First-principles data

Formula & Symmetry & System & Theory & Remark & Result \\
\hline
Pb2SSnTe2 & Cm & - & HSE06 & - & average volume per atom 31.6 Å³/atom \\
Ag2CuMg(110) slab & Fm-3m & 4.4 Å thin film & EAM (force field) & - & surface energy γ 0.68 J m-2 \\
Al5W & P6_322 & zinc incorporated on the tungsten sublattice, 1 out of 8 & PBEsol & doubtful & ΔE_sub 2.09 eV \\
CoFe4Ni6Pt & P1 & - & r2SCAN & - & magnetic moment 1.51 μB per atom \\
MnCo3Fe6Ni6 & I4mm & - & r2SCAN & - & formation energy per atom -0.02 eV atom⁻¹ \\
BiSb5Se9 & Cm & - & PET-OMat-S+D3(BJ) (machine-learned potential) & - & arithmetic mean of the Voigt and Reuss shear moduli 19.76 GPa; Young's modulus (Voigt–Reuss–Hill average) 50.68 GPa; highest zone-center phonon frequency of the computed cell 204.2 cm-1; mixing enthalpy with respect to R-3m Bi2Se3 and R-3m Sb2Se3 -0.920 meV/atom; ν_VRH 0.282 \\
BaNiP2V(100) slab & I-4m2 & 5.8 Å thin film & HSE06 & doubtful: the cells may differ in a second way, such as a distortion that only some of them made, so their differences needn't come from the stated change & workfunction 3.51 eV \\
LuO3Y(11-20) slab & R3c & 5.7 Å thin film & PBEsol & - & computed E_gap 3.51 eV \\